{"formula": "Cs2SO4", "sg": "Pnma", "xc": "PBE", "formation energy per atom [eV per atom]": -1.86, "measured": "formation enthalpy -1420 kJ/mol (II, 298 K)"}
{"formula": "zinc-blende InSb", "sg": "F-43m", "xc": "r2SCANh", "calculated band gap [eV]": 0.47, "measured": "band gap 0.17 eV (zincblende, 300 K)"}